Nb7Ru (space group I4/mmm) was studied in r²SCAN, where its formation enthalpy equals -0.1 eV per atom. Within v2-sregTM, Sb substituting for Ge (4-fold site) in GeS (space group Amm2) (1 in 12) is found to have an electronic density of states near the Fermi level (within about 0.4 eV) of 0.155 states/eV per atom. tetragonal Fe₂NiAs (space group I4̄, no. 82) was studied in PET-OMat-S (machine-learned potential), where its formation enthalpy equals -0.1 eV per atom. A neutral B-on-Pt antisite (3-fold site) in Pt9Cu3B5 (space group P-62m) (34-atom cell, from the pure elements) was studied in GGA-PBEsol, where its E_form equals 2.7 eV. TiAl3-type Pd3In (space group I4/mmm) was studied in r2SCAN+D3(BJ) (remark: doubtful: the average over energy may be far from the value at the Fermi level itself, and can even change the other way), where its electronic density of states near the Fermi level (within about 0.4 eV) equals 0.465 states/eV per atom. ZrRuIrAl (space group F-43m) was studied in HSEsol, where its calculated Eg equals 0.7 eV. A substitutional Br impurity at the Cl site (site 1 of 2) in monoclinic RbICl₆ (space group C2/m, no. 12) (site fraction 1/24) was studied in HSE (remark: doubtful: it includes the strain energy of another functional's geometry), where its substitution energy equals 0.2 eV. monoclinic Ba₂SrTaO₆ (space group P2₁/c, no. 14) was studied in HSE12, where its electronic density of states near the Fermi level (within about 0.4 eV) equals 0.450 states/eV per atom. Within HSE, the (100) surface of TiSiSb (space group P4/nmm) (5.4 Å film) is found to have a calculated Eg of 0.0 eV. Within GGA-PBEsol, tetragonal MnAl (manganese aluminum) (space group P4/mmm, no. 123) is found to have a magnetic moment per atom of 1.1 μB/atom. Y9Al3S2O (space group P-3m1) was studied in r²SCAN (remark: doubtful: the cell and its end members may not have kept one structure), where its alloy formation enthalpy from the Pm3̄m parent compounds Y₃AlO and Y₃AlS equals 8.933 meV atom⁻¹. A neutral vacant Al site (site 1 of 3) in tetragonal Sr₂Zn₃Al₄Si (space group P4̄m2, no. 115) (vs. pure elements, 30 atoms/cell) was studied in AM05 (remark: doubtful: it includes the strain energy of another functional's geometry), where its E_form equals 1.9 eV. The (001) surface of Mg4CuGa (space group C2/c) (9.5 Å film) was studied in r2SCAN+SOC (remark: doubtful: it includes the strain energy of another functional's geometry), where its specific surface energy equals 0.9 J m-2. A (0001)-oriented surface of hexagonal In₂Se (diindium selenide) (space group P6₃/mmc, no. 194) (5.6 Å slab) was studied in HSE, where its calculated lowest direct band-gap energy E_dir equals 1.532 eV. Within LAK, monoclinic Zn₂Sn₂SiGeO₁₀ (space group C2, no. 5) (remark: doubtful) is found to have a direction-averaged hole mass mh (harmonic mean) of 1.509 m_e. Within HSE, a substitutional Se impurity at the Ge site in kesterite-type CZGS (site fraction 1/4) (remark: doubtful: it includes the strain energy of another functional's geometry) is found to have a substitution energy of 3.5 eV. Within LDA (VWN), Sn substituting for Nb in C15 NbCr2 (space group Fd-3m) (1 in 8) is found to have an electronic density of states near the Fermi level (within about 0.4 eV) of 1.002 states/eV per atom. Within PET-MAD-S 1.6 (machine-learned potential), the (10-10) surface of SrAgCu2Sb2 (space group P-3m1) (3.8 Å film) is found to have a specific surface energy of 0.8 J m-2. Within HSE, orthorhombic Co₇Pd₄Ni₅ (space group Pmm2, no. 25) (remark: doubtful: the cell isn't fully relaxed) is found to have an electronic density of states near the Fermi level (within about 0.4 eV) of 0.329 states/eV per atom, a spin polarization around the Fermi energy of -31.95 % and a highest spin magnetic moment among all atomic sites of 2.445 μB. A freestanding sheet of rhombohedral PbSnSe₂ (space group R3m, no. 160) (4-layer slab) was studied in r2SCAN+rVV10, where its calculated Eg equals 0.0 eV. Within HSE, a neutral vacant W site (site 3 of 3) in trigonal V₂W₃CN₄ (space group P3m1, no. 156) (simulation box of 40 atoms) is found to have an electronic density of states near the Fermi level (within about 0.4 eV) of 0.129 states/eV per atom. Within HSE, a (101)-oriented surface of tetragonal Sc₅Si₃ (space group I4/mcm, no. 140) (4.8 Å slab) is found to have a workfunction of 3.4 eV. Within vdW-DF, a (101̄0)-oriented surface of rhombohedral Ta₆Nb (space group R3̄, no. 148) (10.6 Å slab) (remark: doubtful: it includes the strain energy of another functional's geometry) is found to have a specific surface energy of 2.5 J m-2. A (100)-oriented surface of tetragonal Rb₂CaCl₂I₂ (space group I4/mmm, no. 139) (5.3 Å slab) was studied in optB88-vdW, where its IP equals 5.8 eV.